DFT results

Within r2SCAN+rVV10, a shorted FeCAP made of (111)-oriented Pca21 HfO$_2$ and Ru(0001) electrodes (6 cation planes thick, hcp Ru strained to fit the film, abrupt single-domain model, polarization counted from cubic fluorite, with 1/2 O added for each outermost cation at its top interface, polarized away from the top interface, planes counted from the interface that the polarization points away from) (remark: not checked against measurements) is found to have a cation–anion polar displacement along the film normal in cation plane 1 of 0.17 Å, a cation–anion polar displacement along the film normal in cation plane 2 of 0.15 Å, a cation–anion polar displacement along the film normal in cation plane 3 of 0.16 Å, a cation–anion polar displacement along the film normal in cation plane 4 of 0.16 Å, a cation–anion polar displacement along the film normal in cation plane 5 of 0.15 Å and a cation–anion polar displacement along the film normal in cation plane 6 of 0.20 Å. Within r2SCAN+rVV10, tetragonal (P4mm) PbTiO$_3$(001) sandwiched between short-circuited Pt(001) electrodes (17 cation planes thick, ending in PbO, fcc Pt strained to fit the film, abrupt single-domain model, with Ba in place of all the outermost cations at its top interface, polarized away from the top interface, planes counted from the interface that the polarization points away from) (remark: not checked against measurements) is found to have a cation–anion polar displacement along the film normal in cation plane 1 of 0.75 Å, a cation–anion polar displacement along the film normal in cation plane 2 of 0.39 Å, a cation–anion polar displacement along the film normal in cation plane 3 of 0.39 Å, a cation–anion polar displacement along the film normal in cation plane 4 of 0.32 Å, a cation–anion polar displacement along the film normal in cation plane 5 of 0.42 Å and a cation–anion polar displacement along the film normal in cation plane 6 of 0.32 Å.